## HfZrN<sub>2</sub>O in I4mm
SCAN+rVV10 results
V/N: 17 Å³ per atom

## La2PdCu in P4/mmm
PBEsol results
V/N: 23 Å³ per atom